1. Mg$_{5}$S$_{4}$Se (I-4m2), point defect $\mathrm{P_{S}}$ (site 2 of 2), 25% P: PBE0 (remark: doubtful) net spin moment of the cell 0.333 μB, largest spin moment on one atom 0.164 μB
2. VPt$_{3}$ (Pm-3m): DFT (PBEsol) density of states within about 0.4 eV of the Fermi level 1.024 states/eV per atom, spin polarisation near the Fermi level 65.82 %, largest spin moment on one atom 1.363 μB; vs experiment: VPt3 (phase not stated): ordered moment 1 μB (for V, 1.7 K, atomically ordered)
3. SrRuO$_{3}$ (Pnma): DFT (r2SCAN) density of states within about 0.4 eV of the Fermi level 0.821 states/eV per atom
4. Ta$_{6}$NbSbN$_{8}$O$_{8}$ (P1): DFT (r2SCAN) (remark: doubtful) hole mass (harmonic mean over directions) 2.193 m_e
5. GeSi$_{3}$ (R3m), neutral point defect $\mathrm{Ge_{i}}$, under +1% of biaxial strain in the (0001) plane ({111} on the underlying cubic axes), 52-atom cell, Si-rich: DFT (PBE) (remark: doubtful: it includes the strain energy of another functional's geometry) defect formation energy 3.8 eV
6. WC-type TaN (11-20), 7.3 Å film: DFT (PBEsol) work function 4.5 eV; vs experiment: TaN (phase not stated): work function 4.3 eV (film, approximate, gate metal)
7. TiHf$_{2}$NbO$_{8}$ (Pmmm): DFT (LDA) lattice constant a 3.082 Å, lattice constant b 6.652 Å, lattice constant c 6.721 Å
8. Cu$_{2}$O (Pn-3m): DFT (PBE) longitudinal speed of sound in a polycrystal 4.517 km/s, transverse speed of sound in a polycrystal 1.166 km/s, elastic Debye temperature 167.1 K; vs experiment: longitudinal speed of sound 4.5 km/s (single crystal), Debye temperature 188 K
9. ScBiSb$_{2}$Te$_{6}$ (Cm), two-dimensional (2D) nanosheet, 1 layer: rVV10 (remark: doubtful) electron affinity 4.7 eV
10. InGaSe$_{2}$ (C2/m), two-dimensional (2D) nanosheet, 4 layers: DFT (PBE) electron affinity 4.4 eV
11. Ti$_{2}$BC (P2$_{1}$/m): DFT (PBEsol) energy of formation -0.8 eV/atom
12. GeSb$_{2}$SeTe$_{3}$ (R3m), two-dimensional (2D) nanosheet, 2 layers: hybrid DFT (HSE06) (remark: doubtful: the k-points may have missed a band edge, or a crossing of bands) ionization energy 5.4 eV
13. Cs2O (Pnnm), (001) surface, 10.5 Å film: r2SCAN+D3(BJ)-ATM surface energy 0.4 J/m2
14. HfMo$_{2}$TiO$_{8}$ (P2/m): SevenNet-0 (machine-learned potential) highest zone-centre vibration of the computed cell 733.6 cm⁻¹
15. CuAu7 (Fm-3m): EAM (force field) bulk modulus 165 GPa
16. Ga$_{5}$AlN$_{6}$ (P31m), neutral point defect $\mathrm{V_{Ga}}$ (site 1 of 2), 36-atom cell, from the pure elements: PBE+D3(BJ) (remark: doubtful: it includes the strain energy of another functional's geometry) defect formation energy 7.5 eV
17. Al$_{6}$PAs$_{3}$Sb$_{2}$ (Pmm2), neutral point defect $\mathrm{V_{Sb}}$ (site 1 of 2), 24-atom cell, from the pure elements: DFT (PBEsol) (remark: doubtful: it includes the strain energy of another functional's geometry) defect formation energy 2.7 eV
18. In3As2Sb (I-4m2), (100) surface, 6.6 Å film: DFT (PBEsol) mean distance to the nearest neighbour 2.669 Å, distance between the film's outermost nuclei 5.165 Å, shortest distance between two atoms 2.630 Å
19. Bi$_{3}$SbS$_{6}$, two-dimensional (2D) nanosheet: DFT (PBEsol) lattice constant a 3.953 Å, lattice constant b 6.867 Å, height between the outermost atoms 6.578 Å
20. GeSi$_{2}$ (11-20) (P3m1), 5.9 Å film, hydrogen-capped: DFT (PBE) calculated smallest direct gap 1.556 eV
21. B20 NiSi (P2$_{1}$3): DFT (r2SCAN) density of states within about 0.4 eV of the Fermi level 0.321 states/eV per atom
22. SnGe3 (Fmm2): DFT (PBEsol) transverse speed of sound in a polycrystal 2.285 km/s, elastic Debye temperature 252.4 K
23. Sn2SiGeO8 (P1): mBJ mean electron mass 0.63 m_e
24. Ni$_{2}$GeSi (Pmc2$_{1}$): DFT (PBE) energy of formation -0.4 eV/atom
25. rock-salt TiC (Fm-3m), Sc substituting for Ti, 1 in 16: rev-vdW-DF2 density of states within about 0.4 eV of the Fermi level 0.168 states/eV per atom
26. Mo$_{3}$SeS$_{5}$, two-dimensional (2D) nanosheet: DFT (PBEsol) lattice constant a 5.472 Å, mean distance to the nearest neighbour 2.404 Å, height between the outermost atoms 3.277 Å, mean distance from Mo to its 6 nearest neighbours 2.412 Å
27. Sn$_{2}$S$_{3}$Se (P2$_{1}$/m): r2SCAN+D3(BJ) energy of formation -0.5 eV/atom
28. TiOsP (P31m), neutral point defect $\mathrm{V_{Os}}$, 27-atom cell: DFT (PBEsol) density of states within about 0.4 eV of the Fermi level 0.615 states/eV per atom
29. Hf$_{4}$TiS$_{10}$ (P-1), neutral point defect $\mathrm{V_{S}}$ (site 2 of 5), 30-atom cell, from the pure elements: PBE+D3(BJ) defect formation energy 3.7 eV
30. NaAlGe (P4/nmm), point defect $\mathrm{Bi_{Ge}}$, 1 in 8: DFT (LDA) (remark: doubtful: it includes the strain energy of another functional's geometry) substitution energy 0.3 eV
31. La2Ni2In (P4/mbm), neutral In vacancy, 30-atom cell: DFT (PBEsol) density of states within about 0.4 eV of the Fermi level 0.722 states/eV per atom
32. Ta$_{2}$Ga$_{3}$ (100) (P4/m), 9.5 Å film: DFT (PBEsol) surface energy 2.0 J/m2